Computed values

CrN3Ta2 [Immm] | SevenNet-l3i5 (machine-learned potential) | lowest optical phonon at the zone centre (negative if imaginary): 46.80 cm⁻¹
SSeW, 2D slab | GFN1-xTB (tight binding) | lowest optical phonon at the zone centre (negative if imaginary): 97.39 cm⁻¹